Simulation summary

We ran DFT-PBEsol on an ordered alloy with Ta on 1 of 16 Cu sites in copper in Fm3̄m (neutral Cu₁₅Ta cell with Im-3m symmetry, [110] tension, lateral contraction and shears free to relax) (remark: not checked against measurements; earlier instabilities weren't tested) and found that its theoretical tensile strength, taken at the first true-stress peak is 4.42 GPa, its nominal tensile strain at the stress maximum is 6.2 % and its Δσ_ideal/σ_ideal(pure host) is -22.1 %. We ran ωB97M-V/C-PCM//B3LYP-D4 on the aqueous cleavage of the W-O bond of WO2(OH)-OWO2OH (a cluster model of WO3) by acid hydrolysis with H3O⁺ (6 further explicit waters, etchant at 1 mol/L, hydrolysis) (remark: this method missed its lab check; the change with temperature is unreliable; the metal has fewer neighbors than in many solids, so may react far more easily than its film; the metal may hold too few waters; ωB97M-V's barriers on metals are below measured ones; forms with a further bridge, which can be much lower, were left out) and found that its log10(k_Eyring/s⁻¹) per bond at 80 °C with 1 mol/L etchant is 3.3 and its log10(k_Eyring/s⁻¹) per bond at 160 °C with 1 mol/L etchant is 5.1.